crystal & system & theory & remark & s-projected atomic spin population (PAW sphere) [electrons] & p component of the local spin magnetization in the PAW sphere [electrons] & l = 2 spin population in the atom's PAW augmentation sphere [electrons] \\
\hline
a-GaZnO (Ga:Zn = 2:1) & Ga atom (neighbours O at 1.83, 1.85 and 1.93 Å; nearest metal Zn at 2.96 Å; 1.9 Å from the defect) with the most spin in its sphere at an O vacancy holding one H (charge 0; as H on metal; the missing O was bonded to 2 Ga and 1 Zn; nearest metals Ga at 1.7 Å, Ga at 1.9 Å, Zn at 2.0 Å, Zn at 3.1 Å and Ga at 3.3 Å) & LAK on r²SCAN geometries & a learned potential made the glass; it may ionize in a larger cell; this form is never the stable one in HSE06 & 0.155 & 0.127 & 0.003 \\